Simulation summary

ferroelectric orthorhombic HfO$_{2}$, S at the O position, on the 4a site with 3 Hf + 1 O neighbours at a mean 2.21 Å, in the growth that favours it most, with chemical potentials relative to the elements of 0 eV for S and -2.93 eV for O by r2SCAN with HSE06 band edges (remark: an unsure finite-size correction; not checked against measurements) → formation energy at the VBM for charge state +6 -6.56 eV
amorphous InGaZnO_x (In/Ga/Zn molar ratio 3/2/1), O atom (bonded to 2 In, 1 Ga and 1 Zn; 3.15 Å from the defect) at an O vacancy holding one H (charge +1; as H on metal; the missing O was bonded to 2 In and 1 Ga; nearest metals Ga at 1.8 Å, In at 2.2 Å, In at 2.3 Å, In at 3.6 Å and Ga at 3.7 Å) by r2SCAN meta-GGA (remark: not checked against measurements; a learned potential made the glass; without the cell's charged background, about 0.2 eV higher per unit of positive charge; with the core hole its sign may differ) → initial-state ΔBE(O 1s) vs. the O mean in the defect-free film 0.23 eV, ΔE$_{B}$(O 1s, initial state) with respect to the same site in the defect-free cell 0.11 eV
Ti adatom on Au(100) by r2SCAN+rVV10 (remark: the adatom is metastable, as it's lower once it enters or rearranges the surface; functionals disagree on its spin) → d$_{min}$(adatom–Au) at the lowest-energy adsorption site 2.59 Å, Δz from the clean surface's topmost atom, at the most stable binding site 1.36 Å, Bader partial charge at the energetically preferred site 1.35 e, adatom spin moment magnitude (Hirshfeld) at the preferred adsorption site 1.49 μ_B
dissociation of adsorbed MoCl$_{5}$ into adsorbed MoCl$_{4}$ and Cl on Si-precovered Mo(321) (5.4 Si atoms per nm²), 1.11 nm² cell by harmonic transition-state theory on optB88-vdW//rev-vdW-DF2 (remark: the same calculation in rev-vdW-DF2 missed its lab check on clean surfaces' barriers; may be too fast, as any rise to the separated fragments isn't counted) → log10 of the fraction of gas-phase collisions with the surface that lead to reaction at 300 °C 0.0
amorphous indium-zinc oxide (1:3 In:Zn), interstitial H (charge 0; as H on metal; nearest metals Zn at 1.7 Å, Zn at 2.1 Å, Zn at 2.5 Å, Zn at 2.8 Å and Zn at 3.1 Å) by HSE06 hybrid DFT (remark: not checked against measurements; a learned potential made the glass; the structure isn't a minimum in HSE06) → −U/2 with U = E(q+1) + E(q−1) − 2E(q), positive if this form is never stable, counting only the hydride at -1 2.17 eV
Ta$_{2}$AlC in P6$_{3}$/mmc, Ni diffusion by exchange with a vacancy, on Al's site, paired with a vacancy of Al by r2SCAN meta-GGA → m_Ni, lowest-energy state 0 μ_B, ground-state relaxation volume -2.0 Å^3, minimum Ni-Ta distance in the ground state 2.84 Å, minimum Ni-Al distance in the ground state 2.92 Å
amorphous In-Zn oxide (In:Zn = 2:1), O atom (bonded to 3 In and 1 Zn; 2.76 Å from the defect) at an O vacancy holding one H (charge -1; as H on metal; the missing O was bonded to 3 In; nearest metals In at 1.7 Å, In at 1.9 Å, In at 2.2 Å, In at 3.3 Å and In at 3.7 Å) by LAK on r2SCAN geometries (remark: such values missed their lab check; a learned potential made the glass; it may ionize in a larger cell; metals trap two of the electrons, and in HSE06 such forms are almost never as stable as charge +1) → ¹⁷O C_Q 2.21 MHz
amorphous gallium-zinc oxide (1:5 Ga:Zn), O atom (bonded to 4 Zn; 3.08 Å from the defect) at interstitial H (charge -1; as H on metal; nearest metals Zn at 1.7 Å, Zn at 1.8 Å, Zn at 2.9 Å, Zn at 3.0 Å and Ga at 3.1 Å) by r2SCAN meta-GGA (remark: not checked against measurements; a learned potential made the glass; usually not the lowest form at this charge; without the cell's charged background, about 0.2 eV higher per unit of positive charge; with the core hole its sign may differ) → initial-state ΔBE(O 1s) vs. the O mean in the defect-free film -0.28 eV, ΔE$_{B}$(O 1s, initial state) with respect to the same site in the defect-free cell 0.07 eV
a single V adatom on Si(111), with one F on each top Si atom by DFT (PBEsol) (remark: the same calculation in r2SCAN+rVV10 missed its lab check on metal adatoms; an idealized termination) → atomic adsorption energy with respect to the isolated atom (negative means binding) -2.667 eV
a 5-atom Zn cluster on bare ZrN(100), lowest form found, unreacted with the surface by DFT (PBEsol) (remark: the same calculation in r2SCAN+rVV10 missed its lab check; a larger cell may hold a lower, longer shape) → binding energy per atom relative to isolated adatoms (positive = bound) 0.36 eV, detachment energy of one atom to an isolated adatom 0.50 eV, energy per atom relative to the bulk metal 0.52 eV, binding energy per atom relative to free atoms (positive = bound) 1.06 eV, energy cost of dividing into two surface-bound clusters with 3 and 2 atoms 0.86 eV
InAlP$_{2}$ in P$\bar{4}$m2, Si at the In position, with the pure elements as reservoirs by rev-vdW-DF2 with HSE06 band edges (remark: not checked against measurements) → midgap formation energy 0.32 eV, thermodynamically stable charge state at E$_{F}$ = E$_{VBM}$ + E$_{g}$/2 1 e
bare InP(110), band of the rock of CH3 bonded to N (the higher in wavenumber of 2 such; one mode per cell) at the reacting site after the step SiMe3(NMe2) → SiMe3* + NMe2*, 1.5 nm² cell by r2SCAN+rVV10 (remark: not checked against measurements; the product may have lower forms) → absolute IR intensity A per cell (E-field perpendicular to the surface) 0.1 km/mol
pristine β-Si$_{3}$N$_{4}$(0001), C atom (bonded to 3 H and Pt; C-Pt 1.99 Å) of intact adsorbed Pt(MeCp)Me3, coverage 0.67 per nm² by HSE06 ΔSCF on r2SCAN+rVV10 geometries (remark: not checked against measurements; the surface is metastable, as it has a lower form; partly dissociated, with a bond stretched by over 18%; at best metastable, as a reacted form is lower) → core-level C 1s binding-energy shift (relative to C bonded to 3 H and Pt in gaseous Pt(MeCp)Me3) 1.71 eV
InGaZnO$_{4}$ (space group R3m) doped with 1.4×10²¹ cm⁻³ Ta on 11.1% of the Zn sites, crystal with Ga and Zn in separate layers, periodic array of neutral dopants, at the undoped r2SCAN lattice, site symmetry m, no spin-orbit coupling by HSE06 on r2SCAN geometries (remark: not checked against measurements; another form is close in energy, and other methods may prefer it; unreliable, as the coarse k-mesh may polarize the carriers falsely) → magnetic moment per impurity atom 1.03 μ_B, Ta local moment 0.72 μ_B, local magnetic moment on the neighbors of Ta 0.01 μ_B
OH-terminated anatase TiO$_{2}$(001) (4.7 terminal OH nm⁻²), C atom (bonded to 3 H and N; one of 8 alike) of intact adsorbed Hf(NMe2)4, coverage 0.78 per nm² by r2SCAN on r2SCAN+rVV10 geometries (remark: the real surface's full reconstruction is left out; at best metastable, as a reacted form is lower) → Bader charge on C in the ground state 0.40 e, atoms-in-molecules (AIM) charge on C with the core vacancy present and its charge counted -0.76 e, core-hole-induced increase in the adsorbate's Bader electron count (overestimates CT) 0.22, peak-to-peak variation of the initial-state carbon 1s shift among like atoms 0.73 eV
CH$_{3}$NH surface species on tetragonal MoSi$_{2}$(110) with Mo and Si in the outermost layer by r2SCAN+rVV10//rev-vdW-DF2 (remark: the same calculation in rev-vdW-DF2 missed its lab check) → E$_{form}$ (ref. CH$_{4}$(g), NH$_{3}$(g), H$_{2}$(g)) 0.16 eV
reduced-density amorphous InGaZnO$_{4}$ (ρ = 5.24 g cm⁻³), In atom (neighbours O at 2.09, 2.10, 2.15, 2.18 and 2.22 Å; nearest metal Zn at 3.21 Å; 3.49 Å from the defect) at an O vacancy with one H 4.1 Å away (charge 0; as H on metal; the missing O was bonded to 2 In and 1 Zn; the metals nearest to the vacant site are In at 1.8 Å, In at 1.9 Å, Zn at 2.2 Å, Zn at 2.5 Å and In at 3.5 Å) by HSE06 on r2SCAN geometries (remark: a learned potential made the glass; this form is never the stable one in HSE06) → s-projected atomic spin population (PAW sphere) 0.002 electrons, p-orbital spin population in the atom's PAW sphere 0.000 electrons, d component of the site-projected spin magnetisation (PAW sphere) 0.000 electrons
bare aluminum (111) substrate, band of the Al-O stretch of O bonded to Al and Mo (the higher in wavenumber of 2 such; one mode per cell) at the reacting site after the step MoO2Cl2 → MoO2Cl* + Cl*, 1.1 nm² cell by r2SCAN+rVV10 (remark: such values missed their lab check in r2SCAN+rVV10; the product may have lower forms) → harmonic wavenumber 621 cm^-1
an intermediate of the gas-phase ligand exchange HfCl4 + Ga(CH3)3 → Hf(CH3)Cl3 + Ga(CH3)2Cl, singlet, with both the old and the new bonds, off the path by ωB97X-D3(BJ) → d(Hf–Cl) for the bond broken by the reaction 2.52 Å, bond order (Mayer) of the Hf–Cl bond broken on going from reactants to products 0.65, d(Ga–C) for the bond broken by the reaction 2.03 Å, bond order (Mayer) of the Ga–C bond broken on going from reactants to products 0.82, Hf-C bond distance (bond that forms during the reaction) 2.67 Å, Mayer bond order (MBO) of the Hf–C bond created during the reaction 0.31
α-cristobalite SiO$_{2}$(101) with a single-silanol density of 4.9 nm⁻², band of the bend of OH bonded to Hf and Si (one mode per cell) at the reacting site after the step Ga-O-H* + HfCl4 → Ga-O-HfCl3* + HCl (earlier: GaMe3 binds at O-H and loses Me as CH4, then H2O replaces the grafted group's Me with OH, releasing CH4 (twice)), 1.6 nm² cell by r2SCAN+rVV10 (remark: such values missed their lab check in r2SCAN+rVV10; the product may have lower forms) → harmonic wavenumber 1076 cm^-1
layered hexagonal (held flat) AlN with C on 2.08% of the anion sites and O on 2.08% of the anion sites, stress-free, Al48CN46O cell by r2SCAN+rVV10 (remark: not checked against measurements) → ΔE vs. wurtzite (B4) 208.9 meV per formula unit
180°-twisted heterobilayer of MgCl$_{2}$ atop PtS$_{2}$ sliding from the stacking sequence AbC AcB to AbC BaC, sites lettered from the bottom, anions in capitals, strained to a common lattice by optB86b-vdW (remark: not checked against measurements; this method probably binds layers somewhat too strongly) → interlayer binding energy in AbC AcB stacking 17.87 meV Å⁻², sliding barrier out of AbC AcB stacking 13.19 meV per unit cell, ΔE$_{b}$/A for sliding out of AbC AcB stacking 1.195 meV Å⁻², sliding barrier out of AbC BaC stacking 11.25 meV per unit cell
gaseous GaBr3(NCMe), name: (acetonitrile)tribromogallium by G0W0@ωB97X-D3(BJ)//ωB97X-D3(BJ) (remark: not checked against measurements) → negative of the energy of occupied level 2 relative to vacuum, counted from the highest, degenerate levels grouped 10.2 eV, negative of the energy of occupied level 3 relative to vacuum, counted from the highest, degenerate levels grouped 10.4 eV, negative of the energy of occupied level 4 relative to vacuum, counted from the highest, degenerate levels grouped 10.6 eV, negative of the energy of occupied level 5 relative to vacuum, counted from the highest, degenerate levels grouped 11.7 eV, negative of the energy of occupied level 6 relative to vacuum, counted from the highest, degenerate levels grouped 13.7 eV, negative of the energy of occupied level 7 relative to vacuum, counted from the highest, degenerate levels grouped 14.7 eV
layered hexagonal (held flat) GaN with Li on 12.5% of the cation sites and P on 12.5% of the cation sites, stress-free, one quasi-random Ga36Li6P6N48 cell by DFT-LDA (remark: not checked against measurements) → lattice constant a 3.252 Å, lattice parameter c 4.560 Å
HfZrO$_{4}$ in Pc, Y at the Hf position neighboring La at the Hf position, polar orthorhombic phase, Hf and Zr in alternate (001) planes, charge 0, atom: Zr with 7 O at 2.04 to 2.51 Å, 3.7 Å from the defect by PBEsol ΔSCF on r2SCAN geometries (remark: such values missed their lab check, which had only other elements) → Zr 3d BE shift vs. pristine crystal 0.27 eV
Rh(hfac)(CO)2 adsorbed on Rh(111) precovered with 10.2 Si per nm², 1.57 nm² cell, hfac: hexafluoroacetylacetonate by optB88-vdW//rev-vdW-DF2 (remark: the same calculation in rev-vdW-DF2 missed its lab check on clean surfaces; the surface itself rearranges; it binds differently on the clean surface) → change in adsorption energy relative to the clean surface (positive = weaker binding) 0.26 eV
SiH2Cl2 adsorbed on Si-terminated IrSi(011) (axes b < a < c) precovered with 4.4 PF3 per nm², 1.57 nm² cell by RPBE//rev-vdW-DF2 (remark: the same calculation in rev-vdW-DF2 missed its lab check on clean surfaces) → adsorption energy (negative values indicate binding) 0.19 eV
Ge(100)-(2×1) slab, one SH plus one H per dimer, every SH on the same row side, etch step (*Ge)2(*GeH)Ge(SH) + HF(g) + HF(g) → (*Ge)2(*GeH)GeF + HF(g) + H2S(g) (HF replacing SH, with a second HF as the proton's relay), at a site where one Ge atom starts bonded to S at 2.26, Ge at 2.45, Ge at 2.46, Ge at 2.50 Å, 1.28 nm² cell by transition-state theory on rev-vdW-DF2//r2SCAN+rVV10 (remark: r2SCAN+rVV10 missed its lab check on barriers; the products lie above the transition state) → log10(k/s⁻¹) from the adsorbed state at 25 °C -0.5, log10(k/s⁻¹) from the adsorbed state at 250 °C 4.9, log10(k/s⁻¹) from the adsorbed state at 600 °C 7.8
In at an Ni site in a-Ni$_{60}$Nb$_{40}$, mean over sites by r2SCAN meta-GGA (remark: not checked against measurements; a learned potential made the glass; only 2 sites gave a value) → substitutional defect formation energy (bulk In and bulk Ni reservoirs) 1.14 eV
polar orthorhombic (Pca21) ZrO$_{2}$ with La on 6.25% of the cation sites and Cl on 3.12% of the anion sites, stress-free, one quasi-random Zr30La2O62Cl2 cell by HSE06 hybrid DFT (remark: not checked against measurements) → Hill-averaged bulk modulus 178 GPa, Hill-averaged shear modulus 95 GPa
distorted, bare (100) slab of cubic TaN, Cl atom (in Cl4MoO; bonded to Mo) of reacted MoOCl4 (split into Cl4Mo (on N and Ta) and O (on Ta)), coverage 0.65 per nm² by r2SCAN ΔSCF on r2SCAN+rVV10 geometries (remark: not checked against measurements; the thin slab distorts; the surface is metastable, as it has a lower form; the slab is probably too thin, so it may be 0.4 eV off; other products may be lower) → Cl 2p3/2 binding energy shift relative to Cl bonded to Mo in gas-phase MoOCl$_{4}$ (work function of the adsorbate-free surface added) -5.26 eV, Cl 2p3/2 BE shift, initial-state part (adsorbate-free surface WF added, reference: Cl bonded to Mo in gas-phase MoOCl$_{4}$) -3.69 eV, Cl 2p3/2 BE shift due to final-state effects, referenced to Cl bound to Mo in MoOCl$_{4}$ vapor (WF of the adsorbate-free surface added to the BE) -1.57 eV
wurtzite AlN in P6$_{3}$mc, Ti at the Al position neighboring S at the N position, charge +1, spin 1/2, about Cs symmetry, nucleus: Al with 3 N at 1.85 to 1.86 Å and 1 S at 2.21 Å, 3.79 Å from the atom with the most spin, mean of 2 alike by PBEsol on HSE06 geometries → ²⁷Al C$_{Q}$ 11.2 MHz, net unpaired spin inside the atomic Voronoi polyhedron 0.010 electrons